Computed values

When Mg on Ga's site next to interstitial H in zinc-blende GaP (space group F-43m) (charge -1, spin 1/2, about Cs symmetry, nucleus: P with 1 H at 1.55 Å, 3 Ga at 2.34 to 2.49 Å and 1 Mg at 2.49 Å, 2.49 Å from the atom with the most spin) is calculated with HSE06 (remark: this charge is never the stable one; the isotropic part lacks core polarization), the weakest principal phosphorus-31 hyperfine coupling is 449 MHz, the ³¹P hyperfine parameter Ayy (principal value of intermediate magnitude) is 508 MHz and the ³¹P principal hyperfine coupling constant (largest in magnitude) is 561 MHz.